Calculated properties

r²SCAN with HSE06 band edges run on AlSb(001) covered by Y (remark: this method failed a lab check: a barrier's change between two contacts on one III–V crystal; this method failed a lab check: a barrier's change between two nitrides or other such compounds on Si or Ge) finished: electron barrier = 0.565 eV, hole barrier = 1.01 eV
HSE06 + SOC run on GaAs0.5P0.5/ZnS0.375Se0.625 on GaAs0.5P0.5(110) finished: hole barrier from the first layer into the second = 0.935 eV, calculated first layer's gap = 2.01 eV, calculated second layer's gap = 2.62 eV
r²SCAN+rVV10 with HSE06 band edges run on TaMoN(001) [P4/nmm] deposited on ZrO₂(001) [P4₂/nmc] (remark: this method failed a lab check: a barrier's change between two metals on one substrate) finished: electron barrier = 0.669 eV, hole barrier = 5.02 eV
DFT (r2SCAN) run on RhSi on ZnS(001) finished: interface energy = 1.67 J/m²
r²SCAN+rVV10 run on PrPt₂(110) [Fd3̄m] on a GaAs(110) [F4̄3m] substrate (remark: this method failed a lab check: work of separation) finished: work of separation = 1.90 J/m²
r²SCAN+rVV10 run on PtCoO₂(0001) [R3̄m] on a Zr₂InN(0001) [P6₃/mmc] substrate finished: work of separation = 7.44 J/m², shortest distance across = 2.52 Å, contact potential = 0.593 eV
r²SCAN with HSE06 band edges run on amorphous ZrO₂ with a Hf₃Pt overlayer (remark: a learned potential made the glass; doubtful) finished: hole barrier = 4.24 eV
HSE06 + SOC run on ZnCdSe (Zn content 62.5%)/MgSTe (Te content 25%) interface, strained to Zn₀.₆₂₅Cd₀.₃₇₅Se (001) finished: electron barrier from the first layer into the second = 0.913 eV, hole barrier from the first layer into the second = 0.337 eV, calculated first layer's gap = 1.85 eV, calculated second layer's gap = 3.10 eV